Q: What does PBE+D3(BJ) give for In₂AlP₂As (Cm) (remark: doubtful: it includes the strain energy of another functional's geometry)?
A: The energy of mixing from In3P2As and Al3P2As in the Cm structure is 15.10 meV/atom.